Computed values

crystal  space group  case  method  remark  electron effective mass [electron masses]
In2SiS3  P-1  sheet, 1 layer  HISS  doubtful  0.73
Sr3AsSb  No. 59  -  mBEEF  -  0.54
Cs2AuMnBr6  No. 139  -  HISS  -  0.38
BaCdOPo  P63mc  -  DFT-PBEsol  -  0.10
Mg2Cd3Se2Te3  No. 8  -  DFT-PBEsol  -  0.11
In2Sb4Te9  No. 8  -  r2SCAN+D3(BJ)  doubtful: the gap is so narrow that the bands may be inverted  0.20